Calculated properties

HSE06-D3(BJ)//r²SCAN+rVV10 run on fluorinated monoclinic HfO2(-111), with 18.3 F per nm², reaction HfH3* + F* + SiH4(g) → HfH4* + SiH3F(g) at a top Hf atom (originally bonded to 6 F; already out on the surface, 6.3 Å from its lattice site), in a rebuilt form of the surface, 1.31 nm² cell (remark: not checked against measurements; includes a rearrangement of the surface; the last uptake includes an O atom's return to its site; the surface has many rebuilt forms, and lower ones may exist; the surface is metastable, as it has a lower form) finished: ΔE_uptake of the ligand = 0.69 eV
HSE06-D3(BJ)//r²SCAN+rVV10 run on bare bixbyite In2O3(111), reaction InCl3(py)* + pyridine(g) → InCl3(py)2* (py = pyridine) at a top In atom (originally bonded to 5 O), 1.78 nm² cell (remark: not checked against measurements; a state may be metastable) finished: ΔE_uptake of the ligand = -1.28 eV
ωB97M-V//r²SCAN+rVV10 run on SrF2(111) surface, reaction Sr* + F* + HBr(g) → SrBr* + HF(g) at a top Sr atom (originally bonded to 7 F), 1.29 nm² cell (remark: not checked against measurements) finished: ΔE_uptake of the ligand = -0.34 eV
RPBE//r²SCAN+rVV10 run on GaF3(01-12) with one added GaF3 unit, reaction Ga(NMe2)* + F* + HNMe2(g) → Ga(NMe2)2* + HF(g) at the added Ga atom (originally bonded to 6 F), 2.01 nm² cell (remark: not checked against measurements; a state may be metastable) finished: ΔE_uptake of the ligand = 0.35 eV
HSE06-D3(BJ)//r²SCAN+rVV10 run on fluorinated (0001)-oriented alpha-phase Al2O3, fluorine areal density 10.2×10¹⁴ cm⁻², reaction Al(NMe2)2* + F* + HNMe2(g) → Al(NMe2)3* + HF(g) at a top Al atom (originally bonded to 3 F and 3 O), in a rebuilt form of the surface, 1.37 nm² cell (remark: not checked against measurements; a state may be metastable; the surface has many rebuilt forms, and lower ones may exist) finished: ΔE_uptake of the ligand = 1.55 eV
ωB97M-V//r²SCAN+rVV10 run on β-PbF2(111), reaction Pb(HCOO)* + F* + HCOOH(g) → Pb(HCOO)2* + HF(g) at a top Pb atom (originally bonded to 7 F), 1.35 nm² cell (remark: not checked against measurements; may include a rearrangement of the surface) finished: ΔE_uptake of the ligand = -0.15 eV
r²SCAN+rVV10 run on (01-12) surface of α-AlF3 at its hexacoordinate site, reaction Al(OH)2* + F* + H2O(g) → Al(OH)3* + HF(g) at a top Al atom (originally bonded to 6 F), 1.92 nm² cell (remark: not checked against measurements; a state may be metastable) finished: ΔE_uptake of the ligand = 0.15 eV
HSE06-D3(BJ)//r²SCAN+rVV10 run on LaCl3(10-10) surface, reaction La* + Cl* + Htfac(g) → La(tfac)* + HCl(g) (tfac = trifluoroacetylacetonate) at a top La atom (originally bonded to 8 Cl), 1.96 nm² cell (remark: not checked against measurements) finished: ΔE_uptake of the ligand = -0.16 eV
HSE06-D3(BJ)//r²SCAN+rVV10 run on β-ZrF4(100) carrying one extra ZrF4 formula unit, reaction Zr* + F* + Htfac(g) → Zr(tfac)* + HF(g) (tfac = trifluoroacetylacetonate) at the added Zr atom (originally bonded to 6 F), 1.54 nm² cell (remark: not checked against measurements) finished: ΔE_uptake of the ligand = -0.73 eV
rev-vdW-DF2//r²SCAN+rVV10 run on bare CoO(100), reaction Co* + Hacnac(g) → Co(acnac)* + H* (on O) (acnac = 4-iminopent-2-en-2-olate) at a top Co atom (originally bonded to 5 O), 1.42 nm² cell (remark: not checked against measurements; another spin state is close in energy; its electronic state is in doubt) finished: ΔE_uptake of the ligand = -1.20 eV
ωB97M-V//r²SCAN+rVV10 run on amorphous SiO2 at a free-OH density of 1.4 nm⁻², reaction Si* + H(Me2amd)(g) → Si(Me2amd)* + H* (on O) (Me2amd = N,N'-dimethylacetamidinate) at a top Si atom (originally bonded to 4 O), 1.45 nm² cell (remark: not checked against measurements; another Si also takes a fifth neighbour, which the equation doesn't show; one patch of a glass that a learned potential made; the site is in a strained three-membered ring; the surface is metastable, as it has a lower form) finished: ΔE_uptake of the ligand = -1.84 eV
RPBE//r²SCAN+rVV10 run on 3/4-ML F-covered GaN(0001) (ML = one F per top Ga), reaction Ga* + F* + CH3OH(g) → Ga(OCH3)* + HF(g) at a top Ga atom (originally bonded to 3 N and 3 F), 1.40 nm² cell (remark: not checked against measurements; the polar slab has an unscreened field) finished: ΔE_uptake of the ligand = -0.14 eV
RPBE//r²SCAN+rVV10 run on bare β-Ga2O3(010), reaction GaCl3(PEt3)* + PEt3(g) → GaCl3(PEt3)2* at a top Ga atom (originally bonded to 3 O), 1.37 nm² cell (remark: not checked against measurements; a state may be metastable; crowded by its periodic images; the surface is metastable, as it has a lower form) finished: ΔE_uptake of the ligand = 1.68 eV